## orthorhombic antipolar HfO<sub>2</sub> (space group No. 61, Pbca) containing aluminum on 6.25% of its cation sites and charge-balancing oxygen vacancies on 1.56% of its O sites, Hf<sub>30</sub>Al<sub>2</sub>O<sub>63</sub> SQS supercell, one configuration, matched to the polar phase's (001) plane at +3% biaxial strain, own lowest-energy orientation
DFT-PBEsol results
remark: not checked against measurements
relative energy ΔE (vs. monoclinic film): 116.0 meV per formula unit